Computed values

## O vacancy occupied by two H in amorphous Ga-Zn oxide with Ga:Zn = 2:1
DFT (r2SCAN) results
remark: a learned potential made the glass; not checked against measurements
standard deviation over sites of the lowest single-hop migration barrier for H moving between metal atoms, charge state 0: 0.24 eV
site-to-site SD of min. single-hop barrier (2 metal-bound H → H2, charge 0): 0.27 eV
s.d. among sites of the barrier for the easiest single hop taking two metal-bound hydrogen atoms to one metal-bound hydrogen atom and an OH group (defect charge 0): 0.40 eV

## oxygen vacancy (V_O) in amorphous InGaZnO4 quenched at 270 K/ps
HISS results
remark: a learned potential made the glass; not checked against measurements
std. dev. over sites of the lowest single-hop barrier for the vacancy to move, charge +2: 0.35 eV

## one H substituting for O in amorphous In-Ga-Zn oxide (In:Ga:Zn = 1:1:4)
HSE06 (relaxed in HSE06) results
remark: a learned potential made the glass; not checked against measurements; in r2SCAN it would probably ionise first at some sites
SD over sites of the lowest one-hop barrier from H on a metal to a hydroxyl, charge state +1: 0.19 eV
standard deviation over sites of the lowest single-hop migration barrier for H moving between metal atoms, charge state +1: 0.65 eV

## interstitial H in amorphous Ga-Zn oxide (Ga:Zn = 1:1)
hybrid DFT (HSE06) results
remark: a learned potential made the glass; not checked against measurements; in r2SCAN it would probably ionise first at some sites
standard deviation over sites of the lowest single-hop migration barrier for H moving between metal atoms, charge state -1: 0.43 eV

## V_O filled by two H in amorphous In-Ga-Zn-O, In:Ga:Zn = 5:1:6
HSE06 (relaxed in HSE06) results
remark: a learned potential made the glass; not checked against measurements
standard deviation over sites of the lowest single-hop migration barrier for H moving between metal atoms, charge state 0: 0.48 eV

## H_i in a-In-Ga-O (In:Ga = 2:1)
HISS results
remark: a learned potential made the glass; not checked against measurements; in r2SCAN it would probably ionise first at some sites
standard deviation over sites of the lowest single-hop migration barrier for H moving between metal atoms, charge state -1: 0.38 eV

## one H substituting for O in amorphous In-Ga-Zn oxide (In:Ga:Zn = 1:2:1)
HSE06 (relaxed in HSE06) results
remark: a learned potential made the glass; not checked against measurements; in r2SCAN it would probably ionise first at some sites
SD over sites of the lowest one-hop barrier from H on a metal to a hydroxyl, charge state +1: 0.29 eV
standard deviation over sites of the lowest single-hop migration barrier for H moving between metal atoms, charge state +1: 0.45 eV

## H_i in a-In-Ga-O (In:Ga = 1:5)
HISS results
remark: a learned potential made the glass; not checked against measurements; a larger cell would probably lower r2SCAN's barrier at some sites
SD over sites of the lowest one-hop barrier from H on a metal to a hydroxyl, charge state -1: 0.33 eV

## one H substituting for O in amorphous In-Ga-Zn oxide (In:Ga:Zn = 1:1:2)
DD-PBE0 results
remark: a learned potential made the glass; not checked against measurements
SD over sites of the lowest one-hop barrier from H on a metal to a hydroxyl, charge state +1: 0.33 eV
standard deviation over sites of the lowest single-hop migration barrier for H moving between metal atoms, charge state +1: 0.76 eV

## an O vacancy holding two H in amorphous In-Zn oxide (In:Zn = 1:2)
HISS results
remark: a learned potential made the glass; not checked against measurements
standard deviation over sites of the lowest single-hop migration barrier for H moving between metal atoms, charge state 0: 0.35 eV

## H-occupied O vacancy in amorphous In-Zn oxide with In:Zn = 1:5
DFT (r2SCAN) results
remark: a learned potential made the glass; not checked against measurements
standard deviation over sites of the lowest single-hop migration barrier for H moving between metal atoms, charge state +1: 0.59 eV

## V_O defect in amorphous Ga-Zn oxide, Ga/Zn = 1/5
HSE06 (relaxed in HSE06) results
remark: a learned potential made the glass; not checked against measurements
std. dev. over sites of the lowest single-hop barrier for the vacancy to move, charge +2: 0.39 eV

## V_O in amorphous In-Ga-Zn-O (In:Ga:Zn = 4:2:3 at. ratio)
HSE06 (relaxed in HSE06) results
remark: a learned potential made the glass; not checked against measurements
std. dev. over sites of the lowest single-hop barrier for the vacancy to move, charge +2: 0.33 eV

## an O vacancy in amorphous In-Ga-Zn oxide (In:Ga:Zn = 2:1:2)
HSE06 (relaxed in HSE06) results
remark: a learned potential made the glass; not checked against measurements
std. dev. over sites of the lowest single-hop barrier for the vacancy to move, charge +2: 0.29 eV

## interstitial H in amorphous In-Ga oxide (In:Ga = 3:1)
HSE06 (relaxed in HSE06) results
remark: a learned potential made the glass; not checked against measurements
σ_sites of the minimum single-hop proton hopping barrier to another O, q = +1: 0.22 eV

## interstitial H in a non-crystalline In-Ga-Zn mixed oxide (In:Ga:Zn = 1:3:6 by moles of metal)
hybrid DFT (HSE06) results
remark: a learned potential made the glass; not checked against measurements; in r2SCAN it would probably ionise first at some sites
standard deviation over sites of the lowest single-hop migration barrier for H moving between metal atoms, charge state -1: 0.39 eV